Calculations on Mg3CdN2O (space group P4/mmm) with HSE06 hybrid DFT yield a lowest q = 0 optical phonon frequency ν_opt (minus sign if imaginary) of 109.9 cm^-1.
With rVV10, we obtain for ZrPt2Se3Te3 (space group P3m1) a lowest q = 0 optical phonon frequency ν_opt (minus sign if imaginary) of 25.26 cm^-1.